First-principles data

According to transition-state theory on ωB97M-V//r²SCAN+rVV10 with a CCSD(T) cluster correction, the reaction SnH4(g) + H* → SnH3* + H2(g) (exchange with a surface group; the molecule's Sn atom gives one of its own H atoms to the leaving group, and takes the surface's) at a surface Si atom on H-covered Si(001)-2×1 (surface supercell of 2.36 nm²) (remark: not checked against measurements) has a log10 r (r in s⁻¹ per free site), from the gas phase at 1 Torr and 400 °C of -9.4, a log10 r (r in s⁻¹ per free site), from the gas phase at 1 Torr and 600 °C of -6.1, a log10 r (r in s⁻¹ per free site), from the gas phase at 1 Torr and 800 °C of -3.9, a log10 r (r in s⁻¹ per free site), from the gas phase at 1 Torr and 1000 °C of -2.4, a lg(k/s⁻¹), adsorbed state → TS, at 400 °C of -1.8 and a lg(k/s⁻¹), adsorbed state → TS, at 600 °C of 1.9.